DFT results

| compound | space group | system | functional | formation energy E_f [eV] |
|---|---|---|---|---|
| LiAs | P21/c | neutral As vacancy (site 1 of 2), 32-atom cell, Li-rich | SG4 | 0.21 |
| tetragonal Nb3W2Mo | P4mm | V_W (q = 0) defect (14-fold site), 24-atom supercell, elemental reference states | DFT (PBEsol) | 3.92 |
| La5As4Bi | R-3m | neutral La vacancy (site 1 of 3), 40-atom cell, from the pure elements | DFT (PBEsol) | 6.65 |
| cubic UNi4Zn | F-43m | V_Zn (q = 0) defect, 24-atom supercell, elemental reference states | MACE-MPA-0 (machine-learned potential) | 1.14 |